Simulation summary

With optPBE-vdW, we obtain for Ta substituting for Zr in LaZrSi (space group P4/nmm) (1 in 8) (remark: doubtful: it includes the strain energy of another functional's geometry) a ΔE$_{sub}$ of 0.42 eV.
Calculations on an arsenic substitutional on selenium (As$_\text{Se}$) (site 3 of 3) in Zr$_2$TiSe$_3$Te$_3$ (space group P3m1, trigonal) (1/12 substitution) with r2SCAN meta-GGA (remark: doubtful: it includes the strain energy of another functional's geometry) yield a ΔE$_{sub}$ of 1.95 eV.
With r2SCAN meta-GGA, we obtain for a nitrogen substitutional on carbon (N$_\text{C}$) (next to 6 Hf) in Hf$_2$Ta$_4$C$_5$ (space group C2/m, monoclinic) (1/15 substitution) a ΔE$_{sub}$ of -1.52 eV.
Calculations on a tellurium substitutional on arsenic (Te$_\text{As}$) (site 1 of 2) in Sc$_6$P$_2$As$_3$Sb (space group P$\bar{1}$, triclinic) (1/9 substitution) with DFT-LDA (remark: doubtful: it includes the strain energy of another functional's geometry) yield a ΔE$_{sub}$ of 0.40 eV.
Calculations on Sn substituting for Al in Co3Al2Si (space group P4/mmm) (1 in 8) with r2SCAN meta-GGA yield a ΔE$_{sub}$ of 2.07 eV.
Calculations on Bi substituting for Si in SiS2 (space group P21/c) (1 in 12) with SevenNet-0+D3(BJ) (machine-learned potential) yield a ΔE$_{sub}$ of 2.05 eV.
With HSE06 hybrid DFT, we obtain for an yttrium substitutional on scandium (Y$_\text{Sc}$) in ScCu$_5$Sn$_2$ (space group P4/mmm, tetragonal) (1/4 substitution) a ΔE$_{sub}$ of 0.04 eV.
With DFT (PBEsol), we obtain for P substituting for As (4-fold site) in LaIrRhAs2 (space group Cmme) (1 in 12) a ΔE$_{sub}$ of -0.75 eV.
With MACE-MPA-0 (machine-learned potential), we obtain for a nickel substitutional on rhodium (Ni$_\text{Rh}$) in Ca$_2$Rh$_3$P (space group R$\bar{3}$m, rhombohedral) (1/12 substitution) a ΔE$_{sub}$ of 0.40 eV.
Calculations on an arsenic substitutional on scandium (As$_\text{Sc}$) (8-fold site) in Sc$_5$Si$_3$ (space group P6$_3$/mcm, hexagonal) (1/20 substitution) with MS-B86bl (remark: doubtful: it includes the strain energy of another functional's geometry) yield a ΔE$_{sub}$ of 1.77 eV.
Calculations on Ag substituting for Pb (site 1 of 2) in Pb3S2Te (space group C2/c) (1 in 18) with DFT-LDA (remark: doubtful: it includes the strain energy of another functional's geometry) yield a ΔE$_{sub}$ of 1.48 eV.
With HSE06 hybrid DFT, we obtain for a lithium substitutional on silver (Li$_\text{Ag}$) in Ag$_2$CuSbSe$_4$ (space group I$\bar{4}$2m, tetragonal) (1/8 substitution) (remark: doubtful: it includes the strain energy of another functional's geometry) a ΔE$_{sub}$ of -1.84 eV.
Calculations on Se substituting for Ge in Zr3GeO8 (space group I-42m) (1 in 4) with r2SCAN meta-GGA yield a ΔE$_{sub}$ of 5.12 eV.
With PET-MAD-S 1.6 (machine-learned potential), we obtain for a sulfur substitutional on phosphorus (S$_\text{P}$) in Li$_2$SrAg$_2$P$_2$ (space group R$\bar{3}$m, rhombohedral) (1/8 substitution) a ΔE$_{sub}$ of -0.71 eV.
Calculations on a tantalum substitutional on niobium (Ta$_\text{Nb}$) in La$_2$NbO$_5$ (space group I4/m, tetragonal) (1/4 substitution) with r2SCAN meta-GGA yield a ΔE$_{sub}$ of -0.49 eV.
With SevenNet-0 (machine-learned potential), we obtain for a silver substitutional on titanium (Ag$_\text{Ti}$) in NiAs-type titanium(II) selenide (1/18 substitution) a ΔE$_{sub}$ of 2.03 eV.